First-principles data

At the RPBE ΔSCF on r2SCAN+rVV10 geometries level, a surface Rh atom (bonded to 9 Rh, and to Si of the adsorbate; level with the adsorbate-free surface's top heavy atom; one of 2 alike) beside reacted SiMe3Cl (split into C2H6Si (on Rh), CH3 (on Rh) and Cl (on Rh)) on pristine Rh(111) (θ = 1.01 nm⁻²) (remark: its lab check passed, but had no case like this; other products may be lower) shows a Rh 3d5/2 core-electron binding energy (CEBE) from E$_{F}$ on a scale anchored to one measured line of 306.77 eV and a Rh 3d5/2 binding energy shift relative to the substrate peak of -0.45 eV.